First-principles data

a free-standing (011) film of 8 cation layers cut from monoclinic (P21/c) ZrO2, 1×2 cell, bare by r2SCAN+rVV10 (remark: not checked against measurements) => ⟨q_Bader⟩ of cations in cation layer 1 (surface layer = 1, average of both faces) 2.60 e, ⟨q_Bader⟩ of cations in cation layer 2 (surface layer = 1, average of both faces) 2.66 e, ⟨q_Bader⟩ of cations in cation layer 3 (surface layer = 1, average of both faces) 2.67 e, ⟨q_Bader⟩ of cations in cation layer 4 (surface layer = 1, average of both faces) 2.67 e